Compound; Symmetry; System; Functional; Remark; Result; experiment
HfNbN₂; Pmmn, orthorhombic; -; MACE-MPA-0 (machine-learned potential); -; "shear modulus (Hill average) 166.4 GPa; Young's modulus (Hill average) 423.4 GPa; Poisson's ratio (Hill average) 0.272; longitudinal speed of sound in a polycrystal 6.934 km/s; transverse speed of sound in a polycrystal 3.878 km/s; elastic Debye temperature 573.8 K"; -
B₂NP; R3m, rhombohedral; -; DFT-PBEsol; -; "shear modulus (Hill average) 184.6 GPa; Young's modulus (Hill average) 433.7 GPa; elastic constant C11 438.5 GPa; elastic constant C12 98.45 GPa; elastic constant C13 82.39 GPa; elastic constant C33 613.6 GPa"; -
MgHgSe₂; P3m1, trigonal; -; DFT-PBEsol; -; "shear modulus (Hill average) 13.65 GPa; Young's modulus (Hill average) 37.50 GPa; elastic constant C11 70.44 GPa; elastic constant C12 44.15 GPa; elastic constant C13 35.20 GPa"; -
Ti₄ZnSnN₂; P6̄m2, hexagonal; -; PET-OMAD-S (machine-learned potential); -; "shear modulus (Hill average) 78.86 GPa; Young's modulus (Hill average) 199.3 GPa; elastic constant C11 247.9 GPa; elastic constant C12 97.05 GPa; elastic constant C13 84.28 GPa; elastic constant C33 237.2 GPa"; -
K₂CdZnP₂; P6̄m2, hexagonal; on the lattice of K2CdZnAs2; DFT-PBEsol; doubtful: the k-mesh, or the interpolation on it, may be too coarse; "shear modulus (Hill average) 16.13 GPa; Young's modulus (Hill average) 39.33 GPa; elastic constant C11 64.21 GPa; elastic constant C12 30.49 GPa; Poisson's ratio (Hill average) 0.219; longitudinal speed of sound in a polycrystal 3.763 km/s"; -
LaPb₃; Pm3̄m, cubic; -; rev-vdW-DF2; -; "shear modulus (Hill average) 16.77 GPa; Young's modulus (Hill average) 44.87 GPa; elastic constant C11 59.25 GPa; elastic constant C12 39.54 GPa; elastic constant C44 23.94 GPa; Poisson's ratio (Hill average) 0.338"; -
WVSn₂S₈; C2/m, monoclinic; -; MACE-MPA-0 (machine-learned potential); -; "shear modulus (Hill average) 24.15 GPa; Young's modulus (Hill average) 59.92 GPa"; -
zinc-blende HfC; F4̄3m, cubic; -; PET-MAD-S 1.6 (machine-learned potential); -; "shear modulus (Hill average) 52.09 GPa; Young's modulus (Hill average) 139.8 GPa; elastic constant C11 190.4 GPa; elastic constant C12 126.4 GPa; elastic constant C44 72.26 GPa"; "HfC (Fm-3m): Young's modulus 460 GPa; HfC (NaCl type, Fm-3m): shear modulus 182 GPa (298 K, sample density 11.94 g/cm3, not fully dense)"